{"formula": "4H-silicon carbide", "case": "P substitutional on Si next to F in an interstitial position, 4H polytype, charge 0, Cs symmetry, local vibrational mode: the 2nd highest of 2 found about its light atoms, mostly of atoms other than the defect's P and F, in a phonon gap", "xc": "RPBE at r2SCAN's lattice", "remark": "its lab check passed, but had no case like this; further local modes may be missing", "harm. freq. [cm⁻¹]": 669}
{"formula": "Ge(100)-(2×1) with 0.5 ML OH and 0.5 ML H (one of each on every dimer, OH all on one side of the row)", "case": "band of the torsion of CH3 bonded to C (mixed with the skeletal bend at N bonded to two C and Hf; skeletal bend at Hf bonded to three N and O; one mode per cell) at the reacting site after the step O-H* + Hf(NEtMe)4 → O-Hf(NEtMe)3* + HNEtMe, computational cell 1.3 nm² in area", "xc": "r2SCAN+rVV10", "remark": "the product may have lower forms", "harm. freq. [cm⁻¹]": 334, "ω_harm (D in place of H) [cm⁻¹]": 277}
{"formula": "hydroxylated α-cristobalite SiO2(101) (single silanols, 4.9 OH/nm²)", "case": "band of the antisymmetric Si-O stretch of O bonded to two Si (one mode per cell) at the reacting site before the step O-SiMe3* + SiCl4 → O-SiCl3* + SiMe3Cl (earlier: SiMe3(NMe2) binds at O-H and loses NMe2 as HNMe2), computational cell 1.6 nm² in area", "xc": "r2SCAN+rVV10", "remark": "such values missed their lab check in r2SCAN+rVV10", "harm. freq. [cm⁻¹]": 1085, "ω_harm (D in place of H) [cm⁻¹]": 1085}
{"formula": "otherwise clean Si(001)-2×1 whose top layer is Ge", "case": "band of the scissor of SiH2 bonded to two Ge (one mode per cell) at the reacting site before the step SiH2* → SiH* + H* (bridging neighbouring atoms of two dimers in one row (Ge and Ge)), computational cell 2.4 nm² in area", "xc": "GGA-PBEsol", "harm. freq. [cm⁻¹]": 856}